Computed values

HSE06 + Boltzmann transport with a constant relaxation time predicts that rock-salt NiH (at the r2SCAN equilibrium geometry) (remark: the same calculation in r2SCAN missed its lab check on Hall coefficients for a constant mean free path) has an ordinary weak-field Hall coefficient at 295 K (negative if electron-like) of -0.603 ×10⁻¹⁰ m³/C.
LAK + Boltzmann transport with a constant mean free path predicts that Rh₃YB₂ (#191) (at the r2SCAN equilibrium geometry) (remark: the same calculation in r2SCAN missed its lab check; a component's sign depends on the scattering that is assumed; so anisotropic that a polycrystal's value can lie far from the mean) has an ordinary weak-field Hall coefficient at 295 K (negative if electron-like) (field along a) of 1.33 ×10⁻¹⁰ m³/C, an ordinary weak-field Hall coefficient at 295 K (negative if electron-like) (field along c) of 0.390 ×10⁻¹⁰ m³/C and an ordinary weak-field Hall coefficient at 295 K (negative if electron-like) (averaged over directions) of 1.02 ×10⁻¹⁰ m³/C.
PBEsol + Boltzmann transport with a constant relaxation time gives PtSn4-type Sn₄Ir (structure optimized with r2SCAN, axes chosen so that b > a > c) (remark: the same calculation in r2SCAN missed its lab check on Hall coefficients for a constant mean free path) an ordinary weak-field Hall coefficient at 295 K (negative if electron-like) (field along a) of 3.86 ×10⁻¹⁰ m³/C, an ordinary weak-field Hall coefficient at 295 K (negative if electron-like) (field along b) of 6.74 ×10⁻¹⁰ m³/C, an ordinary weak-field Hall coefficient at 295 K (negative if electron-like) (field along c) of 5.56 ×10⁻¹⁰ m³/C and an ordinary weak-field Hall coefficient at 295 K (negative if electron-like) (averaged over directions) of 5.38 ×10⁻¹⁰ m³/C.
LAK + Boltzmann transport with a constant relaxation time gives C14 Laves phase Re₂Sc (at the r2SCAN equilibrium geometry) (remark: the same calculation in r2SCAN missed its lab check on Hall coefficients for a constant mean free path; the mean Hall coefficient's sign depends on the scattering that is assumed) an ordinary weak-field Hall coefficient at 295 K (negative if electron-like) (field along a) of -1.01 ×10⁻¹⁰ m³/C, an ordinary weak-field Hall coefficient at 295 K (negative if electron-like) (field along c) of 5.28 ×10⁻¹⁰ m³/C and an ordinary weak-field Hall coefficient at 295 K (negative if electron-like) (averaged over directions) of 1.09 ×10⁻¹⁰ m³/C.
HSE06 + Boltzmann transport with a constant mean free path gives Ag2ScAl (Fm-3m) (r2SCAN structure) (remark: the same calculation in r2SCAN missed its lab check) an ordinary weak-field Hall coefficient at 295 K (negative if electron-like) of 3.15 ×10⁻¹⁰ m³/C.
r2SCAN + spin-orbit coupling + Boltzmann transport with a constant mean free path predicts that RuYB₂ (#62) (r²SCAN meta-GGA geometry, axes labelled c, a, b from longest to shortest) (remark: the same calculation in r2SCAN missed its lab check) has an ordinary weak-field Hall coefficient at 295 K (negative if electron-like) (field along a) of 3.26 ×10⁻¹⁰ m³/C, an ordinary weak-field Hall coefficient at 295 K (negative if electron-like) (field along b) of 6.82 ×10⁻¹⁰ m³/C, an ordinary weak-field Hall coefficient at 295 K (negative if electron-like) (field along c) of 3.00 ×10⁻¹⁰ m³/C and an ordinary weak-field Hall coefficient at 295 K (negative if electron-like) (averaged over directions) of 4.36 ×10⁻¹⁰ m³/C.
HSE06 + Boltzmann transport with a constant relaxation time predicts that Al₂Ca₃Si₂ (#71) (structure optimized with r2SCAN, axes chosen so that c > b > a) (remark: the same calculation in r2SCAN missed its lab check on Hall coefficients for a constant mean free path; a component's sign depends on the scattering that is assumed; so anisotropic that a polycrystal's value can lie far from the mean) has an ordinary weak-field Hall coefficient at 295 K (negative if electron-like) (field along a) of 2.28 ×10⁻¹⁰ m³/C, an ordinary weak-field Hall coefficient at 295 K (negative if electron-like) (field along b) of -0.717 ×10⁻¹⁰ m³/C, an ordinary weak-field Hall coefficient at 295 K (negative if electron-like) (field along c) of 4.29 ×10⁻¹⁰ m³/C and an ordinary weak-field Hall coefficient at 295 K (negative if electron-like) (averaged over directions) of 1.95 ×10⁻¹⁰ m³/C.
PBEsol + Boltzmann transport with a constant mean free path gives Al₉Co₂Sr (#191) (at the r2SCAN equilibrium geometry) (remark: the same calculation in r2SCAN missed its lab check) an ordinary weak-field Hall coefficient at 295 K (negative if electron-like) (field along a) of 12.7 ×10⁻¹⁰ m³/C, an ordinary weak-field Hall coefficient at 295 K (negative if electron-like) (field along c) of 6.49 ×10⁻¹⁰ m³/C and an ordinary weak-field Hall coefficient at 295 K (negative if electron-like) (averaged over directions) of 10.6 ×10⁻¹⁰ m³/C.
PBEsol + Boltzmann transport with a constant relaxation time predicts that Sn₂La (#65) (r2SCAN-optimized geometry with lattice parameters a < c < b) (remark: the same calculation in r2SCAN missed its lab check on Hall coefficients for a constant mean free path) has an ordinary weak-field Hall coefficient at 295 K (negative if electron-like) (field along a) of 7.41 ×10⁻¹⁰ m³/C, an ordinary weak-field Hall coefficient at 295 K (negative if electron-like) (field along b) of -3.89 ×10⁻¹⁰ m³/C, an ordinary weak-field Hall coefficient at 295 K (negative if electron-like) (field along c) of 2.14 ×10⁻¹⁰ m³/C and an ordinary weak-field Hall coefficient at 295 K (negative if electron-like) (averaged over directions) of 1.89 ×10⁻¹⁰ m³/C.
PBEsol + Boltzmann transport with a constant relaxation time gives Nb₇B₆C₃ (#65) (r2SCAN-optimized geometry with lattice parameters a < c < b) (remark: the same calculation in r2SCAN missed its lab check on Hall coefficients for a constant mean free path; so anisotropic that a polycrystal's value can lie far from the mean) an ordinary weak-field Hall coefficient at 295 K (negative if electron-like) (field along a) of -9.22 ×10⁻¹⁰ m³/C, an ordinary weak-field Hall coefficient at 295 K (negative if electron-like) (field along b) of -8.24 ×10⁻¹⁰ m³/C, an ordinary weak-field Hall coefficient at 295 K (negative if electron-like) (field along c) of -5.70 ×10⁻¹⁰ m³/C and an ordinary weak-field Hall coefficient at 295 K (negative if electron-like) (averaged over directions) of -7.72 ×10⁻¹⁰ m³/C.
HSE06 + Boltzmann transport with a constant relaxation time predicts that GaPdLu (#62) (r²SCAN meta-GGA geometry, axes labelled c, a, b from longest to shortest) (remark: the same calculation in r2SCAN missed its lab check on Hall coefficients for a constant mean free path; a component's sign depends on the scattering that is assumed; may not be converged; so anisotropic that a polycrystal's value can lie far from the mean) has an ordinary weak-field Hall coefficient at 295 K (negative if electron-like) (field along a) of 3.01 ×10⁻¹⁰ m³/C, an ordinary weak-field Hall coefficient at 295 K (negative if electron-like) (field along b) of 0.251 ×10⁻¹⁰ m³/C, an ordinary weak-field Hall coefficient at 295 K (negative if electron-like) (field along c) of -0.102 ×10⁻¹⁰ m³/C and an ordinary weak-field Hall coefficient at 295 K (negative if electron-like) (averaged over directions) of 1.05 ×10⁻¹⁰ m³/C.
LAK + Boltzmann transport with a constant mean free path predicts that Zn₄Pd₄La₃ (#71) (structure optimized with r2SCAN, axes chosen so that c > b > a) (remark: the same calculation in r2SCAN missed its lab check) has an ordinary weak-field Hall coefficient at 295 K (negative if electron-like) (field along a) of -3.93 ×10⁻¹⁰ m³/C, an ordinary weak-field Hall coefficient at 295 K (negative if electron-like) (field along b) of 0.007 ×10⁻¹⁰ m³/C, an ordinary weak-field Hall coefficient at 295 K (negative if electron-like) (field along c) of -1.69 ×10⁻¹⁰ m³/C and an ordinary weak-field Hall coefficient at 295 K (negative if electron-like) (averaged over directions) of -1.87 ×10⁻¹⁰ m³/C.
HSE06 + Boltzmann transport with a constant relaxation time predicts that Zn₄NaSb₃ (#194) (at the r2SCAN equilibrium geometry) (remark: the same calculation in r2SCAN missed its lab check on Hall coefficients for a constant mean free path; its Fermi surface is small, so slight doping could change this greatly; it has a gap, or nearly one, in some functional, so may be no metal; the mean Hall coefficient's sign depends on the scattering that is assumed; may not be converged; so anisotropic that a polycrystal's value can lie far from the mean) has an ordinary weak-field Hall coefficient at 295 K (negative if electron-like) (field along a) of -136 ×10⁻¹⁰ m³/C, an ordinary weak-field Hall coefficient at 295 K (negative if electron-like) (field along c) of -2000 ×10⁻¹⁰ m³/C and an ordinary weak-field Hall coefficient at 295 K (negative if electron-like) (averaged over directions) of -756 ×10⁻¹⁰ m³/C.
r2SCAN + Boltzmann transport with a constant relaxation time gives Hf₃Si₂ (#127) (at the r2SCAN equilibrium geometry) (remark: this method missed its lab check on Hall coefficients for a constant mean free path; a component's sign depends on the scattering that is assumed) an ordinary weak-field Hall coefficient at 295 K (negative if electron-like) (field along a) of -0.585 ×10⁻¹⁰ m³/C, an ordinary weak-field Hall coefficient at 295 K (negative if electron-like) (field along c) of 2.45 ×10⁻¹⁰ m³/C and an ordinary weak-field Hall coefficient at 295 K (negative if electron-like) (averaged over directions) of 0.427 ×10⁻¹⁰ m³/C.
r2SCAN + spin-orbit coupling + Boltzmann transport with a constant relaxation time predicts that AuCu3-type Sn₃La (at the r2SCAN equilibrium geometry) (remark: the same calculation in r2SCAN missed its lab check on Hall coefficients for a constant mean free path) has an ordinary weak-field Hall coefficient at 295 K (negative if electron-like) of 0.400 ×10⁻¹⁰ m³/C.
LAK + Boltzmann transport with a constant relaxation time gives CdHf (#129) (at the r2SCAN equilibrium geometry) (remark: the same calculation in r2SCAN missed its lab check on Hall coefficients for a constant mean free path; a component's sign depends on the scattering that is assumed) an ordinary weak-field Hall coefficient at 295 K (negative if electron-like) (field along a) of 6.20 ×10⁻¹⁰ m³/C, an ordinary weak-field Hall coefficient at 295 K (negative if electron-like) (field along c) of 0.428 ×10⁻¹⁰ m³/C and an ordinary weak-field Hall coefficient at 295 K (negative if electron-like) (averaged over directions) of 4.28 ×10⁻¹⁰ m³/C.
HSE06 + Boltzmann transport with a constant relaxation time predicts that SnLu₃C (#221) (at the r2SCAN equilibrium geometry) (remark: the same calculation in r2SCAN missed its lab check on Hall coefficients for a constant mean free path) has an ordinary weak-field Hall coefficient at 295 K (negative if electron-like) of -8.05 ×10⁻¹⁰ m³/C.
HSE06 + Boltzmann transport with a constant relaxation time predicts that GaCaGe (#194) (at the r2SCAN equilibrium geometry) (remark: the same calculation in r2SCAN missed its lab check on Hall coefficients for a constant mean free path; the mean Hall coefficient's sign depends on the scattering that is assumed; so anisotropic that a polycrystal's value can lie far from the mean) has an ordinary weak-field Hall coefficient at 295 K (negative if electron-like) (field along a) of 2.00 ×10⁻¹⁰ m³/C, an ordinary weak-field Hall coefficient at 295 K (negative if electron-like) (field along c) of 19.6 ×10⁻¹⁰ m³/C and an ordinary weak-field Hall coefficient at 295 K (negative if electron-like) (averaged over directions) of 7.88 ×10⁻¹⁰ m³/C.
HSE06 + Boltzmann transport with a constant relaxation time gives CsCl-type AgY (at the r2SCAN equilibrium geometry) (remark: the same calculation in r2SCAN missed its lab check on Hall coefficients for a constant mean free path) an ordinary weak-field Hall coefficient at 295 K (negative if electron-like) of 0.931 ×10⁻¹⁰ m³/C.
LAK + Boltzmann transport with a constant relaxation time gives Pd5As (C2/m) (r2SCAN structure, axes a < b < c) (remark: the same calculation in r2SCAN missed its lab check on Hall coefficients for a constant mean free path) an ordinary weak-field Hall coefficient at 295 K (negative if electron-like) (averaged over directions) of -1.06 ×10⁻¹⁰ m³/C.
r2SCAN + Boltzmann transport with a constant mean free path predicts that In₂NiY (#63) (r2SCAN-optimized geometry with lattice parameters a < c < b) (remark: this method missed its lab check) has an ordinary weak-field Hall coefficient at 295 K (negative if electron-like) (field along a) of 2.25 ×10⁻¹⁰ m³/C, an ordinary weak-field Hall coefficient at 295 K (negative if electron-like) (field along b) of 5.44 ×10⁻¹⁰ m³/C, an ordinary weak-field Hall coefficient at 295 K (negative if electron-like) (field along c) of 3.09 ×10⁻¹⁰ m³/C and an ordinary weak-field Hall coefficient at 295 K (negative if electron-like) (averaged over directions) of 3.59 ×10⁻¹⁰ m³/C.
r2SCAN + Boltzmann transport with a constant relaxation time predicts that Rh₂LaSi₂ (#139) (at the r2SCAN equilibrium geometry) (remark: this method missed its lab check on Hall coefficients for a constant mean free path; a component's sign depends on the scattering that is assumed) has an ordinary weak-field Hall coefficient at 295 K (negative if electron-like) (field along a) of 5.49 ×10⁻¹⁰ m³/C, an ordinary weak-field Hall coefficient at 295 K (negative if electron-like) (field along c) of 2.32 ×10⁻¹⁰ m³/C and an ordinary weak-field Hall coefficient at 295 K (negative if electron-like) (averaged over directions) of 4.43 ×10⁻¹⁰ m³/C.
HSE06 + Boltzmann transport with a constant relaxation time gives VYB₄ (#55) (structure optimized with r2SCAN, axes chosen so that b > a > c) (remark: the same calculation in r2SCAN missed its lab check on Hall coefficients for a constant mean free path; so anisotropic that a polycrystal's value can lie far from the mean) an ordinary weak-field Hall coefficient at 295 K (negative if electron-like) (field along a) of -37.0 ×10⁻¹⁰ m³/C, an ordinary weak-field Hall coefficient at 295 K (negative if electron-like) (field along b) of -29.5 ×10⁻¹⁰ m³/C, an ordinary weak-field Hall coefficient at 295 K (negative if electron-like) (field along c) of 18.7 ×10⁻¹⁰ m³/C and an ordinary weak-field Hall coefficient at 295 K (negative if electron-like) (averaged over directions) of -15.9 ×10⁻¹⁰ m³/C.
PBEsol + Boltzmann transport with a constant relaxation time predicts that InCa₂N (#63) (r2SCAN-optimized geometry with lattice parameters a < c < b) (remark: the same calculation in r2SCAN missed its lab check on Hall coefficients for a constant mean free path; so anisotropic that a polycrystal's value can lie far from the mean; numerically unsure, as it hardly conducts in one direction) has an ordinary weak-field Hall coefficient at 295 K (negative if electron-like) (field along a) of 4.26 ×10⁻¹⁰ m³/C, an ordinary weak-field Hall coefficient at 295 K (negative if electron-like) (field along b) of 4.62 ×10⁻¹⁰ m³/C, an ordinary weak-field Hall coefficient at 295 K (negative if electron-like) (field along c) of 0.157 ×10⁻¹⁰ m³/C and an ordinary weak-field Hall coefficient at 295 K (negative if electron-like) (averaged over directions) of 3.02 ×10⁻¹⁰ m³/C.